First-principles data

crystal; space group; system; functional; result
GeN4SiSn; #6; -; PET-OMAD-S+D3(BJ) (machine-learned potential); formation energy per atom -0.4 eV/atom
LuO3Y; #156; lattice fixed to that of LaLuO3; SevenNet-0 (machine-learned potential); lowest zone-center optical phonon frequency (negative if imaginary) 90.21 1/cm